Task: estimate the r2SCAN, harmonic result for InPrPt4 (space group F-43m) (element: In).
Answer: r2SCAN wavenumber of the lowest Γ-point optical phonon (negative when imaginary) 3 cm-1, largest vibrational wavenumber at the Brillouin-zone centre (r2SCAN, LO shift omitted) 222 cm-1, minimum r2SCAN phonon frequency at cell-doubling zone-boundary points (negative if imaginary) -17 cm-1, phonon ω_min (r2SCAN, negative if imaginary, else 0) -17 cm-1 and phonon cutoff frequency from r2SCAN 222 cm-1

Q: What does r2SCAN, harmonic give for Ba3O5Si (space group I4/mcm)?
A: The r2SCAN wavenumber of the lowest Γ-point optical phonon (negative when imaginary) is 43 cm-1, the largest vibrational wavenumber at the Brillouin-zone centre (r2SCAN, LO shift omitted) is 899 cm-1, the minimum r2SCAN phonon frequency at cell-doubling zone-boundary points (negative if imaginary) is 38 cm-1, the phonon ω_min (r2SCAN, negative if imaginary, else 0) is 0 cm-1, the phonon cutoff frequency from r2SCAN is 955 cm-1 and the average phonon frequency ⟨ω⟩ calculated with r2SCAN is 307 cm-1.